| Crystal | System | Method | Remark | ΔS of reaction at 1 bar and 298 K [J/(mol K)] | ΣZPE(products) − ΣZPE(reactants) [kJ mol⁻¹] |
|---|---|---|---|---|---|
| the gas-phase reaction HfCpCl3 + Si(OH)(NH2)3 → Hf(OSi(NH2)3)Cl3 + CpH | second reactant: a molecular model of a silanol on nitride; surface modeled: silicon nitride | ωB97X-D3(BJ) | the new group bends back onto the metal, which a surface may not allow | -17.5 | -0.5 |
| the gas-phase abstraction HfI4 + SiH3 → HfI3 + SiH3I | - | ωB97X-D3(BJ) | - | 23.4 | 8.9 |
| the gas-phase reaction HfCpCl3 + Si(OH)(OSiH3)3 → HfCp(OH)Cl2 + SiCl(OSiH3)3 | second reactant: a molecular model of a lone silanol; surface modeled: silica | ωB97X-D3(BJ) | - | 4.2 | -3.6 |
| gas-phase reaction Ti(N(CH3)2)4 + C6H5OH → Ti(OC6H5)(N(CH3)2)3 + HN(CH3)2 | second reactant: a molecular model of a phenolic hydroxyl; surface modeled: an oxidised carbon mask, or a resist | ωB97X-D3(BJ) | - | -1.7 | 3.4 |
| vapor-phase conversion of ScCl3 and Al(CH3)3 into Sc(CH3)Cl2 and Al(CH3)2Cl by exchange of ligands | - | ωB97X-D3(BJ) | - | 26.6 | -2.8 |
| the gas-phase silylation TiF4 + SiH4 → Ti(SiH3)F3 + HF | - | ωB97X-D3(BJ) | - | 25.5 | -0.5 |
| gas-phase abstraction Pt(MeCp)(CH3)3 + Cl → Pt(MeCp)(CH2)(CH3)2 + HCl | - | ωB97X-D3(BJ) | - | 26.6 | -18.8 |
| gas-phase reaction SiCl(CH3)3 + Si(NH2)(OSiH3)3 → Si(CH3)3(NH2) + SiCl(OSiH3)3 | second reactant: a molecular model of an amino group on oxide; surface modeled: silicon oxynitride | ωB97X-D3(BJ) | - | 18.7 | -1.7 |